Compound  System  Functional  Remark  Bader charge of Ge (ground state) [e]
dimerized Ge(100) (2×1) with a monolayer of Cl, one on each dimer atom  surface Ge atom (bonded to 3 Ge, and to N of the adsorbate; 1.8 Å below the adsorbate-free surface's top heavy atom) beside reacted Hf(NMe2)4 (turned into C8H24ClHfN4 (with Cl from the slab, on Ge)), coverage 0.78 per nm²  r²SCAN on r²SCAN+rVV10 geometries  other products may be lower  0.59